Simulation summary

With HSE03, we obtain for MgZnGe4O10 (space group Amm2) a calculated smallest direct gap of 3.369 eV.

Calculations on ordered Hf₀.₂₅Zr₀.₇₅O₂ (space group #115) (-3% [001] uniaxial strain) with r²SCANh yield a calculated smallest direct gap of 5.351 eV.